DFT results

PBEsol ΔSCF on r2SCAN+rVV10 geometries predicts that a surface O atom (bonded to Hf, and to Ti of the adsorbate; 0.1 Å below the adsorbate-free surface's top heavy atom) beside the adsorbed product of the step O-H* + Ti(OiPr)4 → O-Ti(OiPr)3* + iPrOH on am-HfO₂ with a surface OH concentration of 6.7 per nm² (at a coverage of 0.84/nm²) (remark: its lab check passed, but had no case like this; one small patch, and a learned potential made the glass; the product may have lower forms) has an O 1s BE (vs. E_vac of the adsorbate-free surface, one-point calibration to experiment) of 534.56 eV and an O 1s BE shift from the substrate signal of 0.05 eV.
HSE06-D3(BJ)//r2SCAN+rVV10 predicts that the etch reaction SrF2(s) + 2 CH3OH(g) → Sr(OCH3)2(g) + 2 HF(g) of bulk solid phase of SrF₂ (space group Fm-3m) (remark: only r2SCAN+rVV10 has a lab check's verdict) has a net reaction energy per atom removed of 5.94 eV.
r2SCAN ΔSCF on r2SCAN+rVV10 geometries predicts that an F atom (in a molecule with no bond to the surface; bonded to Cl) of intact adsorbed ClF3 on Si(100)-(2×1):H,OH with one of each on every dimer and all OH along the same edge of the row (at a coverage of 0.85/nm²) (remark: not checked against measurements; the surface is metastable, as it has a lower form; at best metastable, as a reacted form is lower) has an initial-state part of the F 1s shift (relative to F bonded to Cl in gaseous ClF3, 1.61 Å from its heavy neighbour) of -1.58 eV.
r2SCAN+rVV10 predicts that the band of the antisymmetric deformation of CH3 bonded to N (11 modes per cell) at the reacting site after the step Hf-O-H* + Zr(NMe2)4 → Hf-O-Zr(NMe2)3* + HNMe2 (earlier: HfCl4 binds at O-H and loses Cl as HCl, then H2O replaces the grafted group's Cl with OH, releasing HCl (three times)) on α-cristobalite SiO2(101) with 4.9 single silanols per nm² (1.6 nm² cell) (remark: such values missed their lab check in r2SCAN+rVV10; the product may have lower forms) has an intensity-weighted centroid of the harmonic frequencies of 1481 cm⁻¹ and an ω_harm (D in place of H) of 1064 cm⁻¹.
PBEsol at r2SCAN's lattice predicts that the (C_O + Hf_Al) complex in corundum (aluminum(III) oxide) (C1 geometry, q = 0) has an average C–Al bond length over 2 bonds to the defect C of 1.915 angstrom.
r2SCAN molecular dynamics predicts that one impact of a neutral 35 eV Ar atom on bare MgO(100) slab (θ = 0°, impact point 0.1 Å from the topmost atom, O, trajectory 0.09 Å from top-level O and 0.10 Å from Mg lying 2.1 Å beneath the top, T = 0 K) (remark: one trajectory, not a mean) has a largest depth attained by Ar along the inward normal from the uppermost host atom (negative above it) of -0.38 angstrom, a minimum projectile–Mg distance along the trajectory of 2.14 angstrom and a minimum projectile–O distance along the trajectory of 1.51 angstrom.
rev-vdW-DF2 predicts that RhCl(CO)₂* + Al* → Rh(CO)₂* + AlCl* on Rh(100) (remark: this method puts whole depositions too far uphill) has an energy of reaction with all species adsorbed separately of -0.57 eV.
r2SCAN on HSE06 geometries predicts that a Hg_Ga center in monoclinic gallium sesquioxide (charge +1, spin 1, on the Ga site with 6 O at a mean 2.00 Å, about Cs symmetry, nucleus: O with 3 Ga at 1.89 to 2.13 Å and 1 Hg at 2.14 Å, 2.14 Å from the atom with the most spin) (remark: in a test radical the isotropic part was over 25% off the all-electron value) has an isotropic ¹⁷O hyperfine constant A_iso of -29.1 MHz and a ¹⁷O dipolar hyperfine coupling T (A∥ = a_iso + 2T) of -21.4 MHz.
TASK predicts that the oxygen vacancy with adjacent nitrogen substitution (2 N for 2 O) close to the interface of amorphous SiO₂ on amorphous InGaZnO₄ (model 2) (d_int = 3.2 Å (in a-InGaZnO₄, from interface #1)) (remark: one site in one model; shallow levels aren't counted; involves a charge at which two N have bonded as N2 or its anion; the defect moves or rebonds away from this site; a nearby site is lower; a lower state of another sort isn't counted; includes a wider rearrangement of the stack) has a stable charge state at the VBM of amorphous InGaZnO₄ of 6 e.
rev-vdW-DF2//r2SCAN+rVV10 predicts that the reaction ZrI* + F* + SiI4(g) → ZrI2* + SiFI3(g) at a top Zr atom (originally bonded to 6 F) on ZrF₄ in the amorphous phase (lateral cell area of 1.39 nm²) (remark: not checked against measurements; one site of one small amorphous model) has a reaction energy of the ligand's uptake of 0.29 eV.
rev-vdW-DF2 gives the surface reaction SiIN(CH₃)₂_ads → SiN(CH₃)₂_ads + I_ads on Ti₅Si₃(0001), Si/Ti termination (remark: not checked against measurements; the program warned about an electronic state) an energy of reaction with all species adsorbed separately of -0.97 eV.
LC-ωPBE-D3(BJ)/SMD//B3LYP-D4 predicts that Zr(OH)₃–OZr(OH)₃ + H₃O⁺(aq) (Zr–O acid hydrolysis, ZrO₂ cluster model) (3 additional explicit water molecules, 1 M etchant, hydrolysis) (remark: this method missed its lab check; the metal has fewer neighbors than in many solids, so may react far more easily than its film; the metal may hold too few waters; ωB97M-V's barriers on metals are below measured ones; forms with a further bridge, which can be much lower, were left out) has a maximum Gibbs energy rise from the reactants or any minimum to a later transition state at 25 °C of 51.2 kJ mol⁻¹ and a decadic logarithm of the Eyring–Polanyi rate per bond in s⁻¹ at 25 °C with etchant at 1 mol dm⁻³ of 3.8.
r2SCAN meta-GGA gives Al3Sc (space group Pm-3m) (L12 structure, in compression along [110], other stresses relaxed) (remark: past the first instability in r2SCAN) a frequency of the softest non-translational phonon mode in a small supercell under 18% compressive strain (negative values denote imaginary modes) of -1.73 THz, a frequency of the softest non-translational phonon mode in a small supercell under 20% compressive strain (negative values denote imaginary modes) of -3.53 THz and a frequency of the softest non-translational phonon mode in a small supercell under 30% compressive strain (negative values denote imaginary modes) of -10.51 THz.
HSE06 hybrid DFT predicts that C on N's site next to S on N's site in wurtzite AlN (space group P63mc) (in its lowest form at each charge) (remark: not checked against measurements) has a change in defect formation energy at -1.5% volumetric strain under hydrostatic deformation, charge state 0 of 319 meV, a change in defect formation energy at +1.5% volumetric strain under hydrostatic deformation, charge state 0 of -313 meV, a formation energy at -2% (001) biaxial strain relative to the unstrained crystal, q = 0 of 676 meV, a formation energy at +2% (001) biaxial strain relative to the unstrained crystal, q = 0 of -665 meV, a ΔE_form (-1% strain, uniaxial stress ∥ [100], q = 0, most stable orientation) of 118 meV and a ΔE_form (+1% strain, uniaxial stress ∥ [100], q = 0, most stable orientation) of -120 meV.
LAK on r2SCAN geometries gives an In atom (bonded to 5 O and 1 H; to 5 O without the defect; 2.36 Å from the defect) at interstitial H (charge -1; as H on metal; nearest metals Zn at 1.7 Å, In at 2.2 Å, In at 2.4 Å, Zn at 3.1 Å and In at 3.1 Å) in amorphous indium zinc oxide with an atomic In:Zn ratio of 5:1 (remark: such values missed their lab check, which had only other elements; a learned potential made the glass; usually not the lowest form at this charge; includes a lasting rearrangement of the glass; the sign means little, as η is near 1) a quadrupole coupling constant C_Q of ¹¹⁵In of 225 MHz.
TASK on r2SCAN geometries gives Se-doped GaSb (F-43m, 2.7×10²⁰ cm⁻³, 1.56% of Sb sites substituted) (neutral dopants in a periodic supercell, lattice constants fixed at the undoped r2SCAN+rVV10 values, without SOC) (remark: not checked against measurements) a ΔEV on doping (host-core aligned) of -0.041 eV, a spectral weight retained by the valence band edge of 98 %, a Se share of the VB edge of 0.5 %, an EC(doped) − EC(undoped) with the host cores aligned of -0.250 eV, a CBM spectral weight of 53 % and a Se share of the CB edge of 3.9 %.